Ru(0001) with one hcp-bound O atom per four top-layer Ru atoms (2×2 periodicity), surface Ru atom (bonded to O and 9 Ru, and to O of the adsorbate; 1.1 Å below the adsorbate-free surface's top heavy atom; one of 2 alike) beside reacted N2O (split into N2 (on Ru) and O (on Ru)), coverage = 0.99/nm2
functional: r²SCAN on r²SCAN+rVV10 geometries
remark: other products may be lower
Bader charge of Ru (ground state): 0.45 e
Bader charge of Ru (with the core hole, counting its charge): 0.12 e